{"compound": "orthorhombic BeCoCrO4", "space_group": "Pnma", "method": "PBE+U", "energy of formation [eV/atom]": -2.23}